First-principles data

Task: estimate the PBE0-1/3 result for Y3O4Br (P4/mmm, No. 123).
Answer: calculated VBM–CBM gap 4.41 eV